Calculated properties

Within r²SCAN, an excess V atom in non-crystalline Pd80Si20 (relaxed from the largest voids, site-averaged) (remark: not checked against measurements; a learned potential made the glass) is found to have a solution energy referenced to bulk V of 0.21 eV and an E_sol(TS) of the lowest-barrier hop, ref. bulk V of 1.12 eV.
Within r²SCAN, an SnS-type monolayer of SnGeSSe (Ge and S above, Sn and Se below) (relaxed from a polar start) (remark: not checked against measurements) is found to have an armchair-direction cell parameter of 4.821 Å, a lattice parameter (zigzag) of 3.796 Å, a thickness d (outermost atomic plane to outermost atomic plane) of 2.79 Å, a polar shift of the metal sublattice along the armchair direction of 0.674 Å, an in-plane P_2D of 475 pC/m and an electrostatic potential step ΔV (upper minus lower vacuum) of -0.396 V.
Within r²SCAN, a Zn atom (bonded to 4 O; to 5 O without the defect; 2.79 Å from the defect) at an O vacancy (charge +2; the missing O was bonded to 2 Ga and 1 Zn; nearest metals Ga at 2.1 Å, Zn at 2.1 Å, Ga at 2.5 Å, Zn at 2.8 Å and Ga at 3.1 Å) in amorphous Ga-Zn-O with Ga:Zn = 2:1 (remark: not checked against measurements; a learned potential made the glass; includes a lasting rearrangement of the glass; without the cell's charged background, about 0.2 eV higher per unit of positive charge; with the core hole its sign may differ) is found to have a Zn 1s BE shift (initial state only) vs. mean Zn BE of the defect-free film of 0.08 eV and a Zn 1s binding energy shift without final-state effects, relative to the same atom in the absence of the defect of 0.21 eV.
Within optB86b-vdW on r2SCAN geometries, Na migration by the interstitial mechanism in Mo3Si (Pm-3n) (remark: not checked against measurements) is found to have a migration barrier in all three dimensions of 0.53 eV and a dissolution energy of Na at the rate-limiting saddle point (reference: bulk sodium) of 9.82 eV.
O-site F paired with Hf-site La in polar orthorhombic HfO2 (Pca21) (charge +1, spin 1/2, on the O site with 3 Hf at a mean 2.10 Å, about C1 symmetry, nucleus: Hf with 7 O at 2.01 to 2.33 Å, 2.09 Å from the atom with the most spin) was studied in HSE (remark: a lower, rearranged state exists; the electron may be partly the host's own; the isotropic part lacks core polarization), where its isotropic hyperfine coupling constant of ¹⁷⁷Hf equals -24.4 MHz and its dipolar ¹⁷⁷Hf hyperfine coupling constant T (A∥ = a_iso + 2T) equals -1.04 MHz.
Within r²SCAN, F trapped at a vacancy in Zr (P63/mmc) (F next to 5 Zr) (remark: rough, from a coarse k-mesh) is found to have a defect relaxation volume of -5.0 Å^3.
Within r2SCAN+rVV10//rev-vdW-DF2, CHCCHO* → CHCCO* + H* on Rh(100) (remark: not checked against measurements) is found to have a surface reaction energy ΔE, each adsorbate in its own cell of 0.03 eV.
Within r²SCAN, hexagonal WC (P-6m2) (WC prototype, [10-10] compression, all other stresses zero) is found to have a true compressive stress at 12% compression of 90.9 GPa and a true compressive stress at 14% compression of 104.8 GPa.
Within HSE06 on r2SCAN geometries, an O atom (bonded to 1 Ga and 3 Zn; 3.31 Å from the defect) at an O vacancy with one H 3.8 Å away (charge -1; as H on metal; the missing O was bonded to 1 In, 1 Ga and 2 Zn; the metals nearest to the vacant site are Zn at 1.6 Å, In at 1.6 Å, Zn at 2.1 Å, Zn at 2.4 Å and Ga at 2.9 Å) in amorphous In-Ga-Zn-O (In:Ga:Zn = 1:1:4) (remark: such values missed their lab check; a learned potential made the glass; it may ionize in a larger cell; metals trap two of the electrons, and in HSE06 such forms are almost never as stable as charge +1; the sign means little, as η is near 1) is found to have a C_Q (e²qQ/h) of ¹⁷O of -2.31 MHz.
Within HSE, interstitial hydrogen near the GeO2/Ge(001) heterointerface (7.7 Å into the Ge from interface 2, bonded to 2 Ge at charge +1, bonded to 1 Ge at charge -1) (remark: one site in one model) is found to have a M_tot (spin) for charge state +1 of 0.00 μB, a nearest-neighbor distance of the H atom, to Ge, charge state +1 of 1.660 Å and a partial charge of the hydrogen atom from intrinsic atomic orbitals, charge state +1 of -0.10 e.
Within RPBE//rev-vdW-DF2, the reaction RuCl2(CO)3* → RuCl(CO)3* + Cl* on Ru(0001) precovered with 3.9 CH3 per nm² (1.02 nm² cell) (remark: it may split as it lands) is found to have an Ea from the adsorbed reactant of 0.16 eV.
A Zn atom (neighbours O at 2.00, 2.02, 2.05 and 2.11 Å; H at 1.72 Å; nearest metal In at 2.81 Å; 1.72 Å from the defect) at interstitial H (charge -1; as H on metal; nearest metals Zn at 1.7 Å, In at 1.8 Å, Zn at 2.8 Å, Ga at 3.1 Å and In at 3.2 Å) in amorphous In-Ga-Zn-O (In:Ga:Zn = 3:1:1) was studied in r²SCAN (remark: such values missed their lab check; a learned potential made the glass; usually not the lowest form at this charge; the sign means little, as η is near 1), where its ⁶⁷Zn quadrupole coupling C_Q (eQV_zz/h) equals -9.6 MHz and its EFG tensor asymmetry equals 0.89.
the aqueous cleavage of the In-O bond of In(OH)2(H2O)-OSi(OH)3 (a cluster model of a silicate of In) by HF with H3O⁺ (3 further explicit waters, etchant at 1 mol/L, its parts already together, a path on which the metal first binds the new group) was studied in ωB97M-V/SMD//B3LYP-D4 (remark: this method missed its lab check; includes the metal's uptake of water; the metal may hold too few waters; forms with a further bridge, which can be much lower, were left out), where its relative free energy of the product complex (PC) at 25 °C, with the sum of the isolated reactants set to zero equals -100.2 kJ mol⁻¹.
O-site F paired with Si-site Hf in quartz (SiO2) (P3221) (total magnetic moment 0 μB for q = +1 and 1 μB for q = 0, metastable configuration at q = +1) was studied in HSE (remark: it has rearranged away from the named sites; one charge is never the lowest (negative U); one vibration describes it poorly; such values missed their lab check), where its Huang-Rhys parameter for charge state +1, from the relaxed geometry of charge state 0 equals 110, its effective vibrational energy ħΩ of the charge +1 state along the +1/0 configuration coordinate equals 33 meV, its effective vibrational energy ħΩ of the charge 0 state along the +1/0 configuration coordinate equals 31 meV and its FWHM at 0 K of the luminescence from hole capture by a centre of charge 0 equals 0.72 eV.
an unsupported 6-cation-layer (001) slab cleaved from ferroelectric o-Hf0.5Zr0.5O2 (Pca21) (alternating hafnium and zirconium planes, polar c axis, 4 H2O taken up for every 26 Å² of each face, faces designated by the polarization as cut) was studied in r2SCAN on r2SCAN+rVV10 geometries (remark: not checked against measurements; the film left that phase as it relaxed, and what it became depends on the search; some molecules are loosely bound and turn easily; sensitive to the arrangement of H), where its vacuum-level shift on going from the negatively to the positively polarised face equals -1.52 eV.
A Ga atom (bonded to 4 O; 3.04 Å from the defect) at an O vacancy holding two H (charge 0; as two H on metals; the missing O was bonded to 3 In and 1 Ga; nearest metals In at 1.9 Å, In at 2.1 Å, Ga at 2.4 Å, In at 2.5 Å and In at 3.9 Å) in amorphous In-Ga oxide (In:Ga = 1:1) was studied in r²SCAN (remark: not checked against measurements; a learned potential made the glass; with the core hole its sign may differ), where its Ga 1s BE shift (initial state only) vs. mean Ga BE of the defect-free film equals -0.12 eV and its Ga 1s binding energy shift without final-state effects, relative to the same atom in the absence of the defect equals -0.08 eV.
MoBr4(ads) → MoBr3(ads) + Br(ads) on Mo(110) at a CO precoverage of 10.7 nm⁻² (supercell area of 1.12 nm²) was studied in harmonic transition-state theory on RPBE//rev-vdW-DF2 (remark: it may split as it lands; a ligand has nearly left the adsorbed molecule; may be too fast, as any rise to the separated fragments isn't counted; the reactant is unbound in this method, so this means little), where its log10 of the forward rate constant in s⁻¹ at 200 °C equals 8.5, its log10 of the forward rate constant in s⁻¹ at 300 °C equals 9.2 and its log10 of the forward rate constant in s⁻¹ at 400 °C equals 9.6.
Within DD-RSH-CAM, Ga-site Ag in cubic Ga7AlAs8 (F-43m) (site 24g of an ordered alloy, 4 As neighbours, ⟨d⟩ = 2.46 Å) (remark: this charge state isn't settled) is found to have a nearest-neighbour Ag–As distance, charge state +1 of 2.50 Å and an off-centre displacement of the Ag atom at charge +1 of 0.02 Å.
Within r2SCAN+rVV10//rev-vdW-DF2, Ni(N,N'-diisopropylacetamidinate)2* → Ni(CH3CH(CH3)NC(CH3)NC(CH3)CH3)(N,N'-diisopropylacetamidinate)* + H* on Al/Ni-terminated NiAl(110) precovered with 1.8 CH3CH(CH2)CH3 per nm² (1.64 nm² cell, iPr-amd: N,N'-diisopropylacetamidinate) (remark: the same calculation in rev-vdW-DF2 missed its lab check on clean surfaces' barriers; the clean surface was searched harder than the layer; it binds differently on the clean surface) is found to have a difference in gas-referenced transition-state energy between the covered and clean surfaces (covered − clean) of 0.58 eV.
Within LAK on r2SCAN geometries, a Zn atom (bonded to 4 O; 2.03 Å from the defect) at an O vacancy (charge +2; the missing O was bonded to 1 Ga and 3 Zn; nearest metals Zn at 2.0 Å, Zn at 2.5 Å, Zn at 2.8 Å, Zn at 2.8 Å and Ga at 3.0 Å) in amorphous In-Ga-Zn-O (In:Ga:Zn = 1:3:6) (remark: such values missed their lab check; a learned potential made the glass; includes a lasting rearrangement of the glass) is found to have a ⁶⁷Zn quadrupole coupling C_Q (eQV_zz/h) of 36.7 MHz.
NaCl-type GaN with 25% Zn and 25% Ge substitution on the cation sublattice (stress-free, Ga24Zn12Ge12N48 SQS supercell, one configuration) was studied in r2SCAN+rVV10 (remark: not checked against measurements), where its a lattice parameter equals 4.227 Å.
Within B3LYP-D4/C-PCM, the first transition state in the aqueous cleavage of the Si-N bond of Si(NH2)F2-N(SiH3)2 (a cluster model of silicon nitride) by F⁻ with NH4⁺ (3 further explicit waters, etchant at 1 mol/L, its parts already together, associative path; at this point: Si-F forms) (remark: the vibrations don't confirm a saddle) is found to have a d(Si–N) for the bond to the leaving group of 1.698 Å, an imaginary frequency (absolute value) of 27 cm^-1, a r(Si–F, forming) of 3.153 Å and a forming bond–leaving group bond angle of 76 deg.
Al-site Ge paired with O-site N in alpha-Al2O3 (R-3c) (ground-state configuration in each charge state) was studied in HSE (remark: the pair may not be bound; not checked against measurements), where its relaxation volume ΔV_rel of the -2 charge state, Fermi energy at the valence band edge equals 16.4 Å^3, its defect relaxation volume in charge state -2 at EF = E_CBM equals -0.1 Å^3, its rate of change of the formation energy with equibiaxial tensile strain in (001), charge -2, Fermi level at the top of the valence band equals -685 meV/%, its minimum ∂E_form/∂ε over orientations, uniaxial tension along [100] with lateral relaxation, charge state -2, Fermi level at Ev equals -257 meV/% and its max ∂E_form/∂ε for [100] uniaxial stress, tension positive, maximum taken over orientations, charge state q = -2, εF = VBM equals -224 meV/%.
Within HSE06 on r2SCAN geometries, a Ga atom (with a share of the trapped electrons; neighbours O at 1.87, 1.87 and 1.91 Å; nearest metal Ga at 2.41 Å; 1.45 Å from the defect) at an O vacancy (charge 0; the missing O was bonded to 2 Ga and 1 Zn; nearest metals Ga at 1.4 Å, Ga at 1.6 Å, Zn at 2.3 Å, Ga at 2.8 Å and Ga at 3.2 Å) in amorphous Ga-Zn-O with Ga:Zn = 5:1 (remark: such values missed their lab check; a learned potential made the glass; the sign means little, as η is near 1) is found to have a ⁷¹Ga quadrupole coupling C_Q (eQV_zz/h) of 15.9 MHz and an EFG tensor asymmetry of 0.94.
Within HSE06 on r2SCAN geometries, an O atom (bonded to 3 Ga; 3.39 Å from the defect) at interstitial H (charge +1; as a hydroxyl; nearest metals Ga at 2.5 Å, Ga at 2.5 Å, Ga at 2.7 Å, Ga at 2.9 Å and Ga at 3.1 Å) in Ga2O3 with an amorphous structure (remark: such values missed their lab check; a learned potential made the glass) is found to have a C_Q (e²qQ/h) of ¹⁷O of 5.88 MHz.
gaseous GeCl3(NCO) (name: trichloro(isocyanato)germane) was studied in G0W0@ωB97X-D3(BJ)//ωB97X-D3(BJ), where its binding energy of occupied level 1, counted from the highest, with levels of like energy grouped equals 12.0 eV, its binding energy of occupied level 2, counted from the highest, with levels of like energy grouped equals 12.3 eV, its binding energy of occupied level 3, counted from the highest, with levels of like energy grouped equals 12.6 eV, its binding energy of occupied level 4, counted from the highest, with levels of like energy grouped equals 13.1 eV, its binding energy of occupied level 5, counted from the highest, with levels of like energy grouped equals 13.3 eV and its binding energy of occupied level 6, counted from the highest, with levels of like energy grouped equals 14.9 eV.
Within DD-r2SCAN, Zn-site Au in cubic ZnS (net spin moment: 2 μB for charge +1, 1 μB for charge 0) (remark: such values missed their lab check) is found to have an E_rel (q = +1, from the q = 0 geometry) of 0.26 eV, a Huang-Rhys parameter for charge state +1, from the relaxed geometry of charge state 0 of 13, an effective vibrational energy ħΩ of the charge +1 state along the +1/0 configuration coordinate of 15 meV, an E_rel (q = 0, from the q = +1 geometry) of 0.27 eV, a Huang-Rhys parameter for charge state 0, from the relaxed geometry of charge state +1 of 14 and an effective vibrational energy ħΩ of the charge 0 state along the +1/0 configuration coordinate of 15 meV.
Ir(acac)(CO)2(ads) → Ir(CH3C(O)CC(CH3)O)(CO)2(ads) + H(ads) on Ir(111) at a preadsorbed Al coverage of 11.2 nm⁻² (1.61 nm² cell, acac: acetylacetonate) was studied in r2SCAN+rVV10//rev-vdW-DF2 (remark: the same calculation in rev-vdW-DF2 missed its lab check on clean surfaces' barriers; the surface itself rearranges; a bond is so stretched that an adsorbate may be little more than its pieces; the layer rearranges into a higher form than its reference, and a lower one may exist; it may split as it lands; the barrier may be far too high, as the path may not begin at the reactant's lowest pose; the search may have missed a lower arrangement of the layer; the barrier may be too low, as DFT didn't follow the whole path), where its Ea from the adsorbed reactant equals 1.33 eV.
Within B3LYP-D4/C-PCM, the first transition state in the aqueous cleavage of the Si-H bond of SiF3-H by water (helped by H3PO4) (3 further explicit waters, etchant at 1 mol/L, associative path; at this point: Si-O forms and H transfer) is found to have a d(Si–H) for the bond to the leaving group of 1.451 Å, an imaginary frequency (absolute value) of 125 cm^-1, a r(Si–O, forming) of 2.277 Å and a forming bond–leaving group bond angle of 81 deg.
Within r2SCAN on HSE06 geometries, Zr-site Ge paired with Zr-site Ta in monoclinic ZrO2 (charge 0, spin 1/2, about C1 symmetry, nucleus: O with 1 Ge at 1.84 Å and 2 Zr at 2.12 to 2.16 Å, 1.84 Å from the atom with the most spin) (remark: this charge is never the stable one) is found to have an eQV_zz/h at the ¹⁷O nucleus of -4.46 MHz and a N↑ − N↓ in the atom's Voronoi cell of 0.079 electrons.
Within optB88-vdW//rev-vdW-DF2, the reaction cyclo[C(CH3)(NCH3)N(CH3)SiH]* → SiHC(CH3)(NCH3)2* on Ni/Si-terminated NiSi(010) (axes b < a < c) (remark: not checked against measurements) is found to have a surface reaction energy ΔE, each adsorbate in its own cell of -0.21 eV.
Within BEEF-vdW on rescaled rev-vdW-DF2 geometries, Nb substituted for a single top-layer Si atom at the Si/Ti-terminated (131) face of C54-structured TiSi2 (a < b < c setting) (remark: the same calculation in rev-vdW-DF2 missed its lab check on pure metals) is found to have a Nb-for-Si substitution energy vs. solid niobium and silicon of 1.41 eV and an impurity segregation energy, E(this site) − E(same site type 4.6 Å deep) of -0.07 eV.